Simulation summary

ferroelectric orthorhombic hafnium dioxide, complex formed by Zr substituting for Hf and F substituting for O, charge 0, spin 1/2, on the O site with 3 Hf at a mean 2.10 Å, about C1 symmetry, nucleus: Hf with 7 O at 2.05 to 2.20 Å, 3.35 Å from the atom with the most spin
functional: r2SCAN on HSE06 geometries
remark: hardly checked against measurements for such a metal; the electron may be partly the host's own; the isotropic part lacks core polarization
A_iso(¹⁷⁷Hf): -9.90 MHz
axial part (A∥ − A_iso)/2 of the ¹⁷⁷Hf hyperfine tensor: 0.94 MHz

hafnium zirconate (Pc), complex formed by a missing O atom and Al substituting for Zr, polar orthorhombic phase, Hf and Zr in alternate (001) planes, charge 0, spin 1/2, on the O site with 2 Hf and 2 Zr at a mean 2.19 Å, about C1 symmetry, nucleus: Hf with 6 O at 2.03 to 2.23 Å, 3.52 Å from the atom with the most spin
functional: DD-PBE0 on HSE06 geometries
remark: hardly checked against measurements for such a metal; the isotropic part lacks core polarization
A_iso(¹⁷⁷Hf): 83.8 MHz
axial part (A∥ − A_iso)/2 of the ¹⁷⁷Hf hyperfine tensor: 10.3 MHz